First-principles data

Crystal & Symmetry & Method & Result \\
\hline
Ba₃Sn₂ & R-3, no. 148 & r2SCAN+rVV10 & mass per unit volume 4.87 g cm⁻³; formation energy ΔE_cp relative to the most competing phases 86 meV per atom; cohesion energy 3.47 eV atom⁻¹; DOS at the Fermi level 0.54 per eV per atom \\
InO₄Ta & C2/m, no. 12 & r²SCAN & mass per unit volume 6.99 g cm⁻³; formation energy ΔE_cp relative to the most competing phases 56 meV per atom; cohesion energy 6.17 eV atom⁻¹ \\